Task: estimate the DD-r²SCAN result for arsenic incorporated on the oxygen sublattice (As(O)) in monoclinic hafnia (global-minimum configuration found for each charge state) (remark: not checked against measurements).
Answer: lowest principal value of the defect elastic dipole, q = +1, Fermi energy at the valence-band maximum (expansion positive) 5.8 eV, P2 (principal elastic dipole components ordered P1 ≤ P2 ≤ P3, positive = expansive), q = +1, EF = E_VBM 14.5 eV and largest principal elastic dipole component, q = +1, Fermi level referenced to and set at the VBM (positive sign for lattice dilation) 23.5 eV